{"formula": "Hf2NiGa3(11-23) surface", "sg": "R-3m, No. 166", "case": "no spin", "xc": "PBEsol", "work function φ [eV]": 4.15}
{"formula": "C15 ZrW2(311) surface", "xc": "r²SCAN", "work function φ [eV]": 3.93}
{"formula": "PrPd2Ga3(11-20) surface", "sg": "P6/mmm, No. 191", "xc": "r²SCAN", "work function φ [eV]": 4.12}
{"formula": "RuSi2(110) surface", "sg": "Cmce, No. 64", "xc": "r²SCAN", "work function φ [eV]": 4.96}
{"formula": "LaPd2Al2", "sg": "P4/nmm", "case": "(112) surface", "xc": "r²SCAN", "work function φ [eV]": 3.66}
{"formula": "Sc3Bi2Te(10-1) surface", "sg": "C2/m, No. 12", "xc": "r2SCAN+rVV10", "work function φ [eV]": 3.71}
{"formula": "NiZn4", "sg": "I4/m", "case": "(231) surface, no spin", "xc": "r²SCAN", "work function φ [eV]": 4.48}
{"formula": "Mn3Sn2Ge(10-10) surface", "sg": "P6/mmm, No. 191", "xc": "r²SCAN", "work function φ [eV]": 4.44}
{"formula": "Pr2Ni3Ge5(010) surface", "sg": "Ibam, No. 72", "case": "no spin", "xc": "r²SCAN", "work function φ [eV]": 4.10}
{"formula": "GdY2Ni9(10-11) surface", "sg": "R-3m, No. 166", "xc": "r²SCAN", "work function φ [eV]": 3.10}
{"formula": "BaInAs(210) surface", "sg": "Pnma, No. 62", "xc": "r2SCAN+rVV10", "work function φ [eV]": 3.21}
{"formula": "Ti4ON(201) surface", "sg": "P2/m, No. 10", "xc": "r²SCAN", "work function φ [eV]": 3.93}